DFT results

* InAuTe2 (I-42m): PBEsol elastic constant C33 27.22 GPa, elastic constant C44 2.71 GPa, Poisson's ratio (Hill average) 0.329
* Si2CSn (Fmm2), +2.4% biaxial strain in the (001) plane: HSE06 calculated band gap 0.35 eV
* 1T-VSe2, under uniaxial strain of -2% in the [0001] direction: rVV10 (remark: without LO-TO splitting) top optical phonon 305 cm⁻¹
* AlTa3B8 (P6/mmm): LDA density of states within about 0.4 eV of the Fermi level 0.228 states/eV per atom
* In2AlGaS4 (I-42m): r2SCAN energy of formation -0.81 eV per atom
* V4SiSnC2 (P-6m2): r2SCAN+SOC energy of formation -0.49 eV per atom
* Sn3TiS2Se3 (P3m1): HSE06 (remark: doubtful: it includes the strain energy of another functional's geometry) energy of formation -0.44 eV per atom
* Ba2HgS2Br2 (C2/m): HSE06 highest zone-centre vibration of the computed cell 371.3 cm⁻¹